Sc2O3 (bixbyite), (111) surface, no adsorbates, reaction Sc* + 3 CF3COOH(g) → Sc vacancy holding 3 H + Sc(CF3COO)3(g) at a top Sc atom (originally bonded to 5 O), 1.67 nm² surface cell by RPBE//r2SCAN+rVV10 (remark: r2SCAN+rVV10 missed its lab check on which materials etch) -> overall reaction energy per atom removed -0.52 eV
MgCl2(10-14) slab, reaction Mg* + 2 Cl* + CNCH3(g) → Mg vacancy + MgCl2(CNCH3)(g) at a top Mg atom (originally bonded to 5 Cl), 1.56 nm² surface cell by rev-vdW-DF2//r2SCAN+rVV10 (remark: not checked against measurements) -> overall reaction energy per atom removed 2.04 eV
NiF2(110), reaction Ni* + 2 F* + 2 C2H6(g) → Ni vacancy + Ni(C2H5)2(g) + 2 HF(g) at a top Ni atom (originally bonded to 5 F), 1.20 nm² cell by RPBE//r2SCAN+rVV10 (remark: r2SCAN+rVV10 missed its lab check on which materials etch) -> overall reaction energy per atom removed 4.41 eV
β-ZrF4 (100) surface, reaction Zr* + 4 F* + 3 H2O(g) → Zr vacancy + ZrF(OH)3(g) + 3 HF(g) at a top Zr atom (originally bonded to 6 F), 1.54 nm² surface cell by rev-vdW-DF2//r2SCAN+rVV10 (remark: r2SCAN+rVV10 missed its lab check on which materials etch) -> overall reaction energy per atom removed 4.21 eV
α-AlF3(11-20) surface, reaction Al* + 3 F* + 2 HNMe2(g) → Al vacancy + AlF(NMe2)2(g) + 2 HF(g) at a top Al atom (originally bonded to 5 F), 1.39 nm² surface cell by RPBE//r2SCAN+rVV10 (remark: r2SCAN+rVV10 missed its lab check on which materials etch) -> overall reaction energy per atom removed 4.34 eV
(0001) surface of fluorinated α-Al2O3, 10.2 F atoms/nm², reaction Al* + 3 F* + 3 CH3COOH(g) → Al vacancy + Al(CH3COO)3(g) + 3 HF(g) at a top Al atom (originally bonded to 3 F and 3 O), reconstructed surface, 1.37 nm² cell by rev-vdW-DF2//r2SCAN+rVV10 (remark: r2SCAN+rVV10 missed its lab check on which materials etch; the surface has many rebuilt forms, and lower ones may exist) -> overall reaction energy per atom removed 3.85 eV
LaF3(0001) slab, reaction La* + 3 F* + 2 Htfac(g) → La vacancy + LaF(tfac)2(g) + 2 HF(g) (tfac = trifluoroacetylacetonate) at a top La atom (originally bonded to 9 F), 1.33 nm² surface cell by HSE06-D3(BJ)//r2SCAN+rVV10 (remark: r2SCAN+rVV10 missed its lab check on which materials etch) -> overall reaction energy per atom removed 5.03 eV
NiCl2(10-14) plus one NiCl2 unit, reaction Ni* + 2 Cl* + 2 HI(g) → NiI2(g) + 2 HCl(g) at the added Ni atom (originally bonded to 4 Cl), 1.44 nm² surface cell by RPBE//r2SCAN+rVV10 (remark: r2SCAN+rVV10 missed its lab check on which materials etch; a lower magnetic state may exist; its electronic state is in doubt) -> overall reaction energy per atom removed -0.34 eV
SrF2(111) slab, reaction Sr* + 2 F* + CH3COOH(g) → Sr vacancy + SrF(CH3COO)(g) + HF(g) at a top Sr atom (originally bonded to 7 F), 1.29 nm² surface cell by r2SCAN+rVV10 (remark: this method missed its lab check on which materials etch) -> overall reaction energy per atom removed 6.41 eV
CoF2(s) (P42/mnm), etch reaction CoF2(s) + 2 HCl(g) → CoCl2(g) + 2 HF(g) by rev-vdW-DF2//r2SCAN+rVV10 (remark: only r2SCAN+rVV10 has a lab check's verdict) -> overall reaction energy per atom removed 1.42 eV
bulk ZnF2 (P42/mnm), etch reaction ZnF2(s) + Hacnac(g) → ZnF(acnac)(g) + HF(g) (acnac = 4-iminopent-2-en-2-olate) by rev-vdW-DF2//r2SCAN+rVV10 (remark: only r2SCAN+rVV10 has a lab check's verdict) -> overall reaction energy per atom removed 1.71 eV
bulk CdF2 (Fm-3m), etch reaction CdF2(s) + 2 NH3(g) → CdF2(NH3)2(g) by r2SCAN+rVV10 -> overall reaction energy per atom removed 1.69 eV